{"compound": "parallel two-layer stack with SnSe2 (AbC) below and CdCl2 (BcA) above", "system": "stacking order: bottom → top, anions: uppercase, in-plane lattices: strained to match", "method": "optB86b-vdW", "remark": "not checked against measurements", "calculated band gap E_g [eV]": 0.69}
{"compound": "bilayer of GaSe-type GaInSe2 (Se-Ga-In-Se from the bottom) on SnSe2 in AbC AccA stacking", "system": "stacking order: bottom → top, anions: uppercase, in-plane lattices: strained to match", "method": "HSE06 on r2SCAN+rVV10 geometries", "remark": "not checked against measurements", "calculated band gap E_g [eV]": 1.15}